Computed values

We ran DD-PBE0 on HSE06 geometries on an interstitial Cu atom adjacent to a substitutional N impurity at the O site in α-quartz silicon(IV) oxide (charge +1, spin 1/2, about C1 symmetry, nucleus: O with 2 Si at 1.64 to 1.67 Å and 1 Cu at 2.20 Å, 2.2 Å from the atom with the most spin) (remark: the sign means little, as η is near 1) and found that its quadrupole coupling eQVzz/h of ¹⁷O is -4.87 MHz.